Computed values

Ni4Pd3IrSi8 (space group Cm), Vac_Ni^{×} (site 2 of 3), 32-atom cell, μi = μi(pure element)
functional: r2SCAN+rVV10
formation energy: 2.15 eV

WMoSe4 (space group R3m), neutral Mo-on-Se antisite (site 4 of 4), 24-atom cell
functional: r2SCAN+rVV10
net spin moment of the cell: 2 μB
largest spin moment on one atom: 1.906 μB

tetragonal InAgS2, Au_In, substitution level 1/8
functional: r²SCAN
lattice constant a: 5.832 Å
lattice constant c: 11.42 Å
change in volume per atom: -1.246 %

ZrAuIn (space group P63/mmc), neutral Zr-on-Au antisite, 36-atom cell, from the pure elements
functional: mBEEF
remark: doubtful: it includes the strain energy of another functional's geometry
formation energy: 1.84 eV

MnTiHfMg3N6 (space group C2)
functional: LAK
calculated band gap: 1.04 eV

CuPt2Co (space group R3m)
functional: r²SCAN
lattice constant a: 2.680 Å
lattice constant c: 26.29 Å
density: 15.62 g/cm³
mean distance to the nearest neighbour: 2.583 Å
shortest distance between two atoms: 2.530 Å

AgCoZr4(1 1 0) (space group P4/mmm), 4.5 Å slab
functional: GGA-PBEsol
work function: 3.67 eV

trirutile Ta2ZnO6, Cd_Ta, substitution level 1/8
functional: r²SCAN
net spin moment of the cell: 2.934 μB
largest spin moment on one atom: 0.351 μB

Sn3ZnAg4Sr2 (space group P-4m2), Vac_Ag^{×} (site 3 of 3), 30-atom cell, μi = μi(pure element)
functional: optB88-vdW
remark: doubtful: it includes the strain energy of another functional's geometry
formation energy: -0.17 eV

Al5Fe2Ti(1 0 0) (space group I4/mmm), 3.9 Å slab
functional: HSE
work function: 4.27 eV

InAlBP3 (space group P3m1), (11-20) surface, 7.4 Å film
functional: HSE
calculated band gap: 1.53 eV

NaCl-type CeO(0 0 1), 14.8 Å slab
functional: GAM
density of states within about 0.2 eV of the Fermi level: 4.794 states/eV per atom